Computed values

gaseous AsOCl, name: chlorooxoarsenic | binary-encounter-Bethe (BEB) theory on G0W0 levels//ωB97X-D3(BJ) (remark: not checked against measurements) | position of the maximum in the electron ionisation cross-section 74 eV
MoF6/GaN(0001) with OH and H2O on the top-layer Ga atoms in a 3:1 ratio, molecular adsorbate, areal density 0.95 nm⁻² | r²SCAN+rVV10 (remark: partly dissociated, with a bond stretched by over 18%; the slab has an unscreened polarization field; the surface is metastable, as it has a lower form; at best metastable, as a reacted form is lower in r2SCAN+rVV10; a bond of the surface opens) | shortest bond length between an Mo atom of the adsorbate and an O atom of the surface 1.77 angstrom | shortest O-H···F hydrogen bond length, from surface H to acceptor F 1.62 angstrom | largest change in molybdenum-fluorine bond length on adsorption 0.443 angstrom
SiO2(101) surface (α-cristobalite) bearing 4.9 OH/nm² as single silanols, reaction O-W(NtBu)2(NMe2)* + O3 → O-W(NtBu)2(NMeCH2-OOOH)* (oxidant's insertion; following O-H* + W(NtBu)2(NMe2)2 → O-W(NtBu)2(NMe2)* + HNMe2; the grafted W is bonded to one O of the surface), lateral cell area of 1.63 nm² | rev-vdW-DF2//r²SCAN+rVV10 (remark: not checked against measurements; a higher saddle may lie on the way; a lower path may exist; one determinant describes ozone poorly) | transition state energy with respect to the isolated reactants -0.26 eV | activation energy of the reverse reaction 1.47 eV
hydroxylated α-Al2O3(0001) (15.3 bridging OH/nm²), C atom (bonded to 3 H and N; one of 6 alike) of intact adsorbed In(NMe2)3, surface coverage 0.73 nm⁻² | PBEsol ΔSCF on r²SCAN+rVV10 geometries (remark: its lab check passed, but had no case like this) | C 1s core-level binding energy (CLBE, from the surface's pre-adsorption vacuum level, aligned to one measured peak) 289.93 eV
a-La2Si2O7, reaction Si-O + HCl → Si-Cl + H-O of one molecule with one Si-O bond, for a representative 1.69 Å bond between the Si under attack (bound to 4 O) and the leaving-group O (bound to 2 Si and 1 La, at 90° and 135° to the bond) | r²SCAN+rVV10 (remark: barely checked against measurements; a learned potential made the glass; other bonds change too; probably about 0.2 eV too low, to judge by coupled cluster on molecules; the search is unsure in glasses with a metal; the highest of 3 saddles; leaves out any barrier to the bond's final parting; includes a lasting rearrangement of the glass) | reaction barrier measured from the free molecule and the empty glass 3.23 eV
HfO2 (space group Pca21), Ti on Hf's site, charge +1, spin 1/2, about C1 symmetry, nucleus: Hf with 7 O at 2.09 to 2.23 Å, 2.13 Å from the atom with the most spin | PBEsol on HSE06 geometries (remark: hardly checked against measurements for such a metal; a lower, rearranged state exists; the electron may be partly the host's own; the isotropic part lacks core polarization) | Hf-177 isotropic HFCC -13.3 MHz | ¹⁷⁷Hf dipolar HFC A_dip (A∥ = A_iso + 2A_dip) -0.34 MHz
cubic wolfram (space group Pm-3n, #223), Li(i) diffusion | r2SCAN meta-GGA | net Bader charge of the Li atom in the transition state 0.74 e | m_Li at the TS 0 μB | relaxation volume at the saddle point 10.3 Å^3 | shortest Li-W interatomic distance at the saddle point 2.01 angstrom
amorphous In-Zn oxide (In:Zn = 2:1), In atom (bonded to 5 O; 2.70 Å from the defect) at interstitial H (charge +1; as a hydroxyl; nearest metals In at 2.6 Å, In at 2.7 Å, In at 2.7 Å, Zn at 2.8 Å and In at 2.9 Å) | r2SCAN meta-GGA (remark: not checked against measurements; a learned potential made the glass; includes a lasting rearrangement of the glass; without the cell's charged background, about 0.2 eV higher per unit of positive charge; with the core hole its sign may differ) | ΔE_B(In 1s, initial state) with respect to the pristine-film In average 0.20 eV | In 1s binding energy shift without final-state effects, relative to the same atom in the absence of the defect 0.02 eV